Simulation summary

compound & space group & system & theory & remark & result \\
\hline
hexagonal La₂O₃ & P-3m1, no. 164 & F in an interstitial position & DD-RSH-CAM & the guest may have taken a host atom's site & distance from the F atom to its nearest neighbour, O (charge +3) 2.48 Å; distance from the F atom to its nearest neighbour, O (charge +2) 2.47 Å; distance from the F atom to its nearest neighbour, La (charge +1) 2.45 Å \\
rutile SnO₂ & - & F in an interstitial position & HSE06 & - & distance from the F atom to its nearest neighbour, O (charge -1) 2.31 Å \\